r2SCAN run on FeYSi [P4/nmm, tetragonal], titanium atom occupying an yttrium lattice site, 1 in 8 finished: energy of substitution = 0.3 eV
mBEEF run on AgYCaS3 [P2_1/m, monoclinic], neutral silver vacancy, 24-atom cell, from the pure elements (remark: doubtful: it includes the strain energy of another functional's geometry) finished: formation energy E_f = 0.6 eV
optB88-vdW run on GaIr7 [Fm-3m, cubic], neutral carbon in an interstitial position, 32-atom cell finished: electronic DOS in a window of about ±0.4 eV centered on the Fermi energy = 0.811 states/eV per atom
r2SCAN+D3(BJ) run on UTcC2 [Pnma] finished: electronic DOS in a window of about ±0.4 eV centered on the Fermi energy = 1.170 states/eV per atom
r2SCAN run on Pt3Co6NbTi2 [Pm, monoclinic], copper atom occupying a platinum lattice site (next to 8 Co, 2 Nb and 2 Ti), 1 in 6 finished: electronic DOS in a window of about ±0.4 eV centered on the Fermi energy = 0.459 states/eV per atom, spin polarisation in the vicinity of the Fermi level = -73.55 %, total spin moment ms of the cell = 8.217 Bohr magnetons, largest on-site spin moment = 1.392 Bohr magnetons
SOGGA run on AlCu2AuMg4 [C2/m, monoclinic] finished: electronic DOS in a window of about ±0.4 eV centered on the Fermi energy = 0.296 states/eV per atom
rVV10 run on GeBi4Te7 [P-3m1, trigonal], phosphorus atom occupying a tellurium lattice site (site 3 of 4), 1 in 21 finished: energy of substitution = 1.3 eV
MS1 run on ScSnO2 [R-3m], (11-20) surface, 6.4 Å film finished: VBM depth below vacuum = 3.7 eV
r2SCAN run on Sr3BaO3 [R3m, rhombohedral] finished: E_form = -2.3 eV/atom
PET-OMat-S (machine-learned potential) run on Zr2CuSb3 [P-4m2, tetragonal], neutral antimony vacancy (8-fold site), 24-atom cell, from the pure elements finished: formation energy E_f = 2.7 eV
PBEsol run on Al2In3P3As2 [Imm2, orthorhombic], (1 0 0) surface plane, 4.1 Å film finished: surface energy σ = 0.6 J/m²
LDA run on Al3MoW2N6 [P3m1, trigonal], neutral tungsten vacancy (site 1 of 2), 48-atom cell, from the pure elements (remark: doubtful: it includes the strain energy of another functional's geometry) finished: formation energy E_f = 2.7 eV
PBEsol+U run on NbVO5 [P21/m], (010) surface, 5.5 Å film finished: EA = 4.5 eV
PBEsol+D3(BJ) run on thortveitite-type Ca2As2O7 [C2/m], (110) surface, 16.6 Å film (remark: doubtful: it includes the strain energy of another functional's geometry) finished: surface energy σ = 0.8 J/m²
SCAN run on Bi2Ca4SrO2 [Pmm2, orthorhombic] finished: orientationally averaged effective hole mass (harmonic average) = 0.192 m_e, enthalpy of mixing ΔH_mix from the P4/mmm end members Sr5Bi2O2 and Ca5Bi2O2 = 10.85 meV per atom
HSE06 run on GaAl2As3 [P63mc], (10-10) surface, 10.4 Å film finished: computed bandgap energy = 1.9 eV
r2SCAN run on GaFeMn [I4mm, tetragonal] (remark: doubtful: it relaxed to a cell whose proportions differ from the given one's by over 8%) finished: lowest zone-center optical phonon frequency (negative if imaginary) = 138.3 cm-1
r2SCAN+rVV10 run on Ni4PdCo2Fe [P-4m2, tetragonal], neutral iron-on-palladium antisite, 32-atom cell, from the pure elements (remark: doubtful: it includes the strain energy of another functional's geometry) finished: formation energy E_f = 0.0 eV
r2SCAN run on Cu2AgAu4 [Pbam, orthorhombic], neutral gold-on-silver antisite, 28-atom cell, from the pure elements finished: formation energy E_f = 0.0 eV
r2SCAN run on W2Ta3N5 [Amm2, orthorhombic], neutral tungsten vacancy (site 2 of 2), 50-atom cell, from the pure elements finished: formation energy E_f = -2.2 eV
r2SCAN run on ilmenite NbLiO3, palladium atom occupying a lithium lattice site, 1 in 8 finished: a-axis length = 5.234 Å, c-axis length = 14.40 Å, ⟨d⟩ from the doped site to its 6 NNs = 2.289 Å, relative change in volume per atom = 2.189 %
PBEsol run on Cu4PtTa [F-43m, cubic] (remark: doubtful: the average over energy may be far from the value at the Fermi level itself, and can even change the other way) finished: electronic DOS in a window of about ±0.4 eV centered on the Fermi energy = 0.441 states/eV per atom
SevenNet-0 (machine-learned potential) run on Hf6CO2 [P-31m, trigonal] finished: bulk modulus K = 170 GPa
PBEsol run on NbTaHf2O8 [Cmm2, orthorhombic] finished: E_form = -3.0 eV/atom